MgZn3Se4 (P-43m), gold interstitial, ordered alloy / DFT-r2SCAN / net atomic charge of Au from Bader analysis, defect charge state +1: -0.09 e / net atomic charge of Au from Bader analysis, defect charge state -1: -0.89 e
Ga7AlAs8 (F-43m), gold atom occupying an aluminum lattice site, ordered alloy / DFT-r2SCAN (remark: this charge state isn't settled) / net atomic charge of Au from Bader analysis, defect charge state 0: -0.24 e
rhombohedral germanium monotelluride, gold interstitial / r²SCAN+rVV10 / net atomic charge of Au from Bader analysis, defect charge state -1: -0.40 e